Simulation summary

r²SCAN+U ΔSCF, scaled to measurement run on Rb2KYF6 [P21/c] finished: estimated energy of the first Ce³⁺ 4f–5d absorption band = 3.94 eV
HSE06 run on SiP2O7 [P63/m] finished: calculated Eg^dir = 8.22 eV
HSE06 run on BiTeS [P21/c] finished: calculated bandgap = 0.19 eV
an optimally tuned hybrid (PBE-based) run on HgAg2SiSe3S [Cm, monoclinic] finished: tuned short-range exact-exchange mixing parameter = 30.2 %, spread of the Wannier function used for tuning = 2.40 Å²
r2SCAN run on Al6CoFe5 [P2/m, monoclinic] finished: calculated bandgap = 0.00 eV
r2SCAN run on CrGdB4 [Pbam, orthorhombic] (remark: the magnetic order is undecided) finished: total magnetic moment per atom = 0.00 μ_B/atom
r2SCAN run on MgCaSrP2 [Cmc2_1, orthorhombic] finished: formation energy from the elements = -1.22 eV per atom
r2SCAN run on Ag16Ga8B8Se31S [P1], (010) surface finished: surface energy per unit area = 0.29 J/m2
r2SCAN run on MnFe7 [I4/mmm] finished: largest atomic magnetic moment = 3.46 μB, μ_0M_s = 2.67 T, magnitude of the spin polarization at the Fermi level = 61 %, E(lowest non-FM order) − E(FM) = 19 meV per magnetic atom
DD-RSH-CAM with spin-orbit coupling run on Sc3BiS6 [P2_1/m, monoclinic] finished: calculated bandgap = 2.15 eV
r2SCAN run on NiZr3Ge3 [C2/m, monoclinic] finished: atomic volume = 17.4 Å3/atom
r2SCAN run on Al4MgSc5 [P4/mmm, tetragonal] finished: surface energy γ of the lowest-energy face in its most stable termination = 0.87 J/m2, work function of the most stable termination of the lowest-energy surface = 3.14 eV